Li₂O₂ (P-62m) / r2SCAN meta-GGA / magnetic moment per atom: 0.00 Bohr magnetons per atom
ThSn₂N (P4/nmm) / r2SCAN+rVV10, harmonic / lowest zone-center optical phonon frequency from r2SCAN (imaginary modes shown as negative): 24 cm-1 / largest vibrational wavenumber at the Brillouin-zone centre (r2SCAN, LO shift omitted): 496 cm-1 / lowest r2SCAN phonon frequency at zone-boundary points q = G/2 (negative if imaginary): 15 cm-1 / wavenumber of the largest imaginary mode at the r²SCAN level (written as negative, 0 if absent): 0 cm-1 / highest frequency in the r²SCAN phonon dispersion: 616 cm-1 / r²SCAN mean phonon frequency: 185 cm-1